First-principles data

compound & space group & theory & result \\
\hline
ThNi2Al & P63/mmc & DFT-r2SCAN & enthalpy of formation -0.6 eV/atom \\
Co4ZnSi3 & R3, rhombohedral & DFT-r2SCAN & maximum magnetic moment on an individual atom 0.69 μB; μ0M 0.29 T; absolute value of the spin polarization at EF 44 %; energy of the lowest non-ferromagnetic order relative to the ferromagnetic state 27 meV per magnetic atom \\
CuGa3P2Se2 & C2, monoclinic & DFT-r2SCAN & calculated density 4.86 g cm⁻³; decomposition energy (negative if stable) 19 meV per atom; E_coh per atom 3.56 eV/atom \\
Mg2ZnS3 & Cc, monoclinic & r2SCAN+rVV10 & enthalpy of formation -1.4 eV/atom \\